Simulation summary

formula & symmetry & theory & remark & result \\
\hline
monoclinic KLiMgTe2 & Cm, #8 & r2SCAN meta-GGA & - & relative permittivity ε_r (electronic contribution, averaged over directions) 4.394; long-wavelength refractive index n_∞ averaged over polarisation directions 2.096 \\
orthorhombic Cs2CaI3Cl & Immm, #71 & r²SCAN+D3(BJ) & - & relative permittivity ε_r (electronic contribution, averaged over directions) 2.928; long-wavelength refractive index n_∞ averaged over polarisation directions 1.711 \\
rhombohedral KTlPb2Cl6 & R3, #146 & DFT-LDA & doubtful & relative permittivity ε_r (electronic contribution, averaged over directions) 3.887; long-wavelength refractive index n_∞ averaged over polarisation directions 1.972; linear birefringence (e-ray index minus o-ray index) -0.036 \\
cubic Ra2ZrSnO6 & Fm-3m, #225 & r²SCAN+D3(BJ) & - & relative permittivity ε_r (electronic contribution, averaged over directions) 4.378; long-wavelength refractive index n_∞ averaged over polarisation directions 2.092; linear birefringence (e-ray index minus o-ray index) 0.000 \\